compound; space group; theory; formation energy from the elements [eV/atom]
ZnPbTe2; P6_3mc, No. 186; PBE+D3(BJ); -0.16